Simulation summary

- reaction RuCp2* → Ru(cyclo[CCHCHCHCH])(Cp)* + H* on Ru(0001) precovered with 3.8 CO per nm², A = 1.59 nm²: RPBE//rev-vdW-DF2 (remark: any barrier to entering the layer is left out) energy of the activated complex relative to the reactant in the gas phase 0.72 eV
- the first intermediate in the aqueous cleavage of the Si-O bond of SiH(OSiH3)2-OSiH3 (a cluster model of hydrogen silsesquioxane) by HF2⁻, 3 further explicit waters, etchant at 1 mol/L, associative path; at this point: adduct: ωB97M-V/SMD//B3LYP-D4 Wiberg bond order between the central Si and the leaving O 0.55, IAO net charge q(Si) of the central atom 1.63 e, intrinsic atomic orbital (IAO) charge of the departing oxygen -1.01 e, WBI(Si–F, new bond) 0.41
- aqueous-phase [Rh(C3H4N2)(OH)(H2O)4]2+, octahedral, singlet, ligand bound by 1 ring N, protonated at ring N; ligand, in any protonation state: pyrazole: B3LYP-D4/C-PCM with no outer waters r(Rh–N_ring) 1.995 angstrom, bond length R(Rh–OH) 1.974 angstrom, shortest bond distance between rhodium and an aqua ligand 2.051 angstrom, Rh–H2O bond length (max) 2.131 angstrom
- ZnF2(110) surface, ligand transfer F* + GaCl3 → Cl* + GaFCl2, which hands Cl to a top Zn atom (originally bonded to 5 F), cell area 1.65 nm²: HSE06-D3(BJ)//r2SCAN+rVV10 (remark: r2SCAN+rVV10 missed its lab check on barriers; no saddle was found) intrinsic activation energy (relative to the adsorbed reactant) 2.04 eV
- amorphous phase of In-Ga-Zn-O with 2:1:3 cation stoichiometry, O atom (bonded to 1 In, 1 Ga and 1 Zn; to 2 In, 1 Ga and 1 Zn without the defect; 2.98 Å from the defect) at an O vacancy (charge +2; the missing O was bonded to 2 In and 1 Zn; nearest metals Zn at 2.4 Å, Zn at 2.6 Å, In at 2.7 Å, In at 3.0 Å and In at 3.1 Å): LAK on r2SCAN geometries (remark: such values missed their lab check; a learned potential made the glass) C_Q (e²qQ/h) of ¹⁷O 3.52 MHz
- baddeleyite (zirconium oxide), substitutional Cl impurity at the O site adjacent to a substitutional Si impurity at the Zr site (Cl_O–Si_Zr), charge 0, spin 1/2, on the O site with 3 Zr at a mean 2.09 Å, about C1 symmetry, nucleus: Zr with 7 O at 2.05 to 2.31 Å, 3.3 Å from the atom with the most spin: r2SCAN on HSE06 geometries (remark: not checked against measurements; this charge is never the stable one) quadrupolar coupling constant of ⁹¹Zr -22.5 MHz
- interstitial H near the interface of Si2N2O on Si(001), 1.0 Å into the Si from interface 1, bonded to 1 Si at charge +1, bonded to 1 Si at charge -1: DFT (r2SCAN) (remark: one site in one model; one charge is only metastable; includes a wider rearrangement of the stack; the same calculation in HSE06 missed its lab check) ε(+1/0) − E_VBM, Si 2.83 eV
- Zn7MgSe8 (space group F-43m, No. 216), substitutional Ge impurity at the Zn site (Ge_Zn), ordered-alloy cell, site 4b, Se coordination number 4, mean interatomic distance to these Se atoms 2.47 Å: r2SCAN with HSE06 band edges (remark: a further charge may be stable) maximum stable charge state, q_max 2 e, lowest value of q among the stable charge states 0.00 e
- CH3OH* → CH3* + OH* on Rh(211) precovered with 5.6 Cl atoms/nm², A = 1.07 nm²: harmonic transition-state theory on r2SCAN+rVV10//rev-vdW-DF2 (remark: the same calculation in rev-vdW-DF2 missed its lab check on clean surfaces' barriers; the slab's lower magnetic state isn't used) base-10 logarithm of the forward reaction rate constant in s⁻¹ at 200 °C -7.3, base-10 logarithm of the forward reaction rate constant in s⁻¹ at 300 °C -3.9, base-10 logarithm of the forward reaction rate constant in s⁻¹ at 400 °C -1.4, log10(k_rev/s⁻¹) at 300 °C, per site at unit coverages -2.8, log10(reaction probability per collision from the gas) at 300 °C, site blocking by the layer ignored -12.6
- clean Au(111), band of the Au-Si stretch of Si bonded to Au and three C (mixed with the skeletal bend at Si bonded to Au and three C; one mode per cell) at the reacting site after the step SiMe3(NMe2) → SiMe3* + NMe2*, simulation cell of 1.2 nm²: rev-vdW-DF2 (remark: such values missed their lab check in r2SCAN+rVV10; the real surface's full reconstruction is left out; the product may have lower forms) harmonic normal-mode frequency 292 cm-1
- CHOH adsorbed on ethylbenzene-precovered Mo(321) (1.2 PhEt/nm²), 1.67 nm² cell, PhEt: ethylbenzene: r2SCAN+rVV10//rev-vdW-DF2 (remark: the same calculation in rev-vdW-DF2 missed its lab check on clean surfaces) ΔEf (vs. CH4(g), H2O(g), H2(g)) 0.95 eV
- hafnium zirconate (HfZrO4) (space group Pc, No. 7), substitutional Al impurity at the Zr site adjacent to a substitutional Ta impurity at the Hf site (Al_Zr–Ta_Hf), ordered alloy, lowest-energy configuration for each charge state: DFT (r2SCAN) (remark: not checked against measurements) defect relaxation volume for q = 0 -6.3 Å³, rate of change of formation energy with (001) in-plane biaxial tensile strain at charge 0 111 meV/%, strain derivative of the defect formation energy under uniaxial tension along [100], charge state 0 -15 meV/%
- Ta4N5 (space group I4/m, No. 87), diffusion of interstitial Zr: RPBE on r2SCAN geometries (remark: not checked against measurements) 3D migration barrier 5.14 eV, formation energy of the highest transition state for Zr migration, referenced to bulk Zr 4.76 eV
- H2S-covered zinc-blende ZnS(110) (one molecule per topmost Zn, degree of dissociation into SH and H equal to 1/3), band of the bend of SH bonded to Zn (one mode per cell) at the reacting site before the step S-H* + HfCl4 → S-HfCl3* + HCl, simulation cell of 1.2 nm²: DFT (PBEsol) (remark: not checked against measurements) per-cell infrared absorption intensity for light polarized normal to the surface 0.8 km/mol
- otherwise H-covered Si(110), reaction Cl* + H* → HCl(g) (recombinative desorption) at two top atoms that face each other across a trough (Ge-Cl and Ge-H), 1.25 nm² cell: RPBE//r2SCAN+rVV10 (remark: not checked against measurements) energy change of reaction, final state = separated products 1.85 eV
- gas-phase formation of WBr2Cl3 and HBr from WBr3Cl2 and HCl by protonolysis: ωB97M-V//ωB97X-D3(BJ) (remark: this method missed its lab check on activation energies; strong spin-orbit coupling is left out) enthalpy of the doublet transition state relative to the separated reactants at 298 K 12.1 kJ/mol